Calculated properties

[ωB97X-D3(BJ)] gas-phase ligand-exchange TS for NbCl5 + Si2H6 → NbHCl4 + SiH3SiH2Cl, singlet PES: r_Si–Cl (forming bond) = 2.32 angstrom, Mayer bond order of the incipient Si···Cl bond = 0.63